* Hf8C5N3 (R-3m), neutral vacancy on the C sublattice (site 2 of 3), 32-atom supercell: DFT (r2SCAN) mean outward shift of the defect site's first shell of neighbours 0.049 Å, largest shift of a host atom 0.050 Å
* HfZrVS6 (R3), sheet, 1-layer slab: PBEsol+DMFT largest lasting moment of a d shell in the paramagnet 1.102 μB, largest instantaneous moment of a d shell 1.884 μB, mass enhancement of the quasiparticles 2.135
* hexagonal GdInO3, Mn-on-In substitution, on 1 of 6 sublattice sites: DFT (PBEsol) net spin moment of the cell 46 μB, largest spin moment on one atom 6.866 μB
* CoAgAl3 (P3m1), Ga-on-Al substitution (8-fold site), on 1 of 18 sublattice sites: DFT (PBEsol) density of states within about 0.4 eV of the Fermi level 0.317 states/eV per atom
* Cr3HfTi2N6 (P3m1), neutral vacancy on the N sublattice (site 2 of 6), 48-atom supercell: BEEF-vdW density of states within about 0.4 eV of the Fermi level 0.430 states/eV per atom, spin polarisation near the Fermi level 14.08 %, net spin moment of the cell 29.94 μB, largest spin moment on one atom 2.602 μB
* (11-20)-oriented CaCu2As2 surface (P-3m1), 4.0-Å-thick slab: DFT-LDA density of states within about 0.2 eV of the Fermi level 0.603 states/eV per atom
* FePt4 (I4/m): hybrid DFT (HSE06) volume 14.9 Å³/atom
* (100)-oriented Na5GaGe2 surface (P21/m), 11.1-Å-thick slab: hybrid DFT (HSE06) electron affinity 2.47 eV
* (11-20)-oriented KLaSSe surface (R3m), 6.5-Å-thick slab: DFT (PBEsol) electron affinity 2.36 eV
* Pt2PdSn6 (P-3m1): DFT (PBEsol) volume 22.3 Å³/atom
* PtAu4 (I4/m), neutral Au vacancy, 30-atom cell, Pt-rich: DFT-LDA (remark: doubtful: it includes the strain energy of another functional's geometry) formation energy 1.83 eV
* Hf6O (C2/m), P-on-O substitution, on 1 of 4 sublattice sites: MACE-MPA-0 (machine-learned potential) substitution energy 4.52 eV
* TiIr2Cu (P4/mmm), neutral Ir vacancy, 32-atom cell: DFT (PBEsol) density of states within about 0.4 eV of the Fermi level 0.686 states/eV per atom
* Ni5O8 (C2/m): DFT (r2SCAN) (remark: not the ground state) largest spin moment on one atom 1.571 μB
* In4Ga3Sb7 (R3), neutral vacancy on the Sb sublattice (site 1 of 3), 28-site supercell, all Δμ = 0 relative to the elemental phases: hybrid DFT (HSE06) (remark: doubtful: it includes the strain energy of another functional's geometry) formation energy 3.01 eV
* FrLiPo (P4/nmm): PET-MAD-S 1.6 (machine-learned potential) lowest optical phonon at the zone centre (negative if imaginary) 31.14 cm⁻¹